DFT results

monoclinic CdPd5 (space group P2/m) by GGA-PBEsol (remark: doubtful: it relaxed to a cell whose proportions differ from the given one's by over 8%) -> electronic density of states near the Fermi level (within about 0.4 eV) 1.049 states/eV per atom, frequency of the highest optical mode at Γ in the computed cell 221.6 cm-1